Simulation summary

chd adsorbed on Rh(100) (chd: 1,3-cyclohexadiene) was studied in detailed balance with unit sticking on r2SCAN+rVV10//rev-vdW-DF2 (remark: the same calculation in rev-vdW-DF2 missed its lab check on binding energies), where its log10 of the rate constant for desorption in s⁻¹ at 200 °C equals -15.1, its log10 of the rate constant for desorption in s⁻¹ at 300 °C equals -9.3 and its log10 of the rate constant for desorption in s⁻¹ at 400 °C equals -5.3.
Within detailed balance with unit sticking on optB88-vdW//rev-vdW-DF2, CH3 adsorbed on RuAl(110) exposing both Al and Ru atoms (remark: the same calculation in rev-vdW-DF2 missed its lab check on binding energies) is found to have a log10 of the rate constant for desorption in s⁻¹ at 200 °C of -4.8, a log10 of the rate constant for desorption in s⁻¹ at 300 °C of -1.1 and a log10 of the rate constant for desorption in s⁻¹ at 400 °C of 1.5.
CH3CH2NHCH3 adsorbed on Co/Si-terminated CoSi2(110) was studied in detailed balance with unit sticking on optB88-vdW//rev-vdW-DF2 (remark: the same calculation in rev-vdW-DF2 missed its lab check on binding energies), where its log10 of the rate constant for desorption in s⁻¹ at 200 °C equals 4.5, its log10 of the rate constant for desorption in s⁻¹ at 300 °C equals 6.6 and its log10 of the rate constant for desorption in s⁻¹ at 400 °C equals 8.1.
adsorbed Al(CH2CHCH2)Cl2 on Al-terminated NiAl(100) was studied in detailed balance with unit sticking on rev-vdW-DF2 (remark: this method missed its lab check on binding energies), where its log10 of the rate constant for desorption in s⁻¹ at 200 °C equals -15.2, its log10 of the rate constant for desorption in s⁻¹ at 300 °C equals -9.2 and its log10 of the rate constant for desorption in s⁻¹ at 400 °C equals -4.9.
Within detailed balance with unit sticking on optB88-vdW//rev-vdW-DF2, CuI adsorbed on Al/Cu-terminated η2-CuAl(001) (axes b < c < a) (remark: the same calculation in rev-vdW-DF2 missed its lab check on binding energies) is found to have a log10 of the rate constant for desorption in s⁻¹ at 200 °C of -18.7, a log10 of the rate constant for desorption in s⁻¹ at 300 °C of -12.7 and a log10 of the rate constant for desorption in s⁻¹ at 400 °C of -8.5.
AlI adsorbed on Al/Cu-terminated θ-CuAl2(101) was studied in detailed balance with unit sticking on rev-vdW-DF2 (remark: this method missed its lab check on binding energies), where its log10 of the rate constant for desorption in s⁻¹ at 200 °C equals -4.6, its log10 of the rate constant for desorption in s⁻¹ at 300 °C equals -1.1 and its log10 of the rate constant for desorption in s⁻¹ at 400 °C equals 1.4.
adsorbed AlH3 on Al-terminated Ni2Al3(10-11) was studied in detailed balance with unit sticking on RPBE//rev-vdW-DF2 (remark: the same calculation in rev-vdW-DF2 missed its lab check on binding energies), where its log10 of the rate constant for desorption in s⁻¹ at 200 °C equals -3.0, its log10 of the rate constant for desorption in s⁻¹ at 300 °C equals 0.5 and its log10 of the rate constant for desorption in s⁻¹ at 400 °C equals 2.9.